First-principles data

When rhombohedral Hf2Mn3Ga (#166) (at 10 GPa) is calculated with DFT (r2SCAN), the DOS near EF (about ±0.2 eV) is 0.747 states/eV per atom. When Pt2Fe5Pd3 (P2/m) (on the lattice of Mn2Fe5Pd3) is calculated with hybrid DFT (HSE06) (remark: doubtful: the cell isn't fully relaxed), the DOS near EF (about ±0.2 eV) is 0.361 states/eV per atom, the spin polarization near EF is -45.28 % and the largest local spin magnetic moment μ_spin is 3.538 μ_B. We ran WC+SOC on tetragonal Y6In2CN (#123) and found that its DOS near EF (about ±0.2 eV) is 0.339 states/eV per atom. When tetragonal BaPd2Sb2 (#139) (+3.6% [100] uniaxial strain, lateral dimensions fixed) is calculated with DFT (r2SCAN), the DOS near EF (about ±0.2 eV) is 0.420 states/eV per atom, the strain energy Es is 11.89 meV atom⁻¹ and the uniaxial stress (tension positive) is 4.135 GPa.